First-principles data

Formula & System & Functional & Remark & Result \\
\hline
O vacancy with added H near the amorphous Al2O3/amorphous InGaZnO4 interface & in the amorphous Al2O3, 1.4 Å away from interface 2 & r2SCAN meta-GGA & one site in one model; one charge is only metastable; the passivant doesn't stay bonded at the defect; includes a wider rearrangement of the stack; its depth differs with its charge; the same calculation in HSE06 missed its lab check & (+3/+1) charge transition level above the VBM of amorphous InGaZnO4 1.83 eV \\
O-vacancy complex with 2 N in place of 2 neighboring O, near the interface between amorphous SiO2 and the amorphous InGaZnO4 beneath it & in the amorphous InGaZnO4, 0.8 Å away from interface 1 & HSE06 hybrid DFT & one site in one model; includes a wider rearrangement of the stack; an unsure charge correction; this method missed its lab check & (+4/0) charge transition level above the VBM of amorphous InGaZnO4 1.83 eV \\